DFT results

Compound; Symmetry; Theory; Electron effective mass [mₑ]
CaBa2B2Se6; C2/m; N12; 0.86
HfSrSe3; Cmcm; EV93; 0.28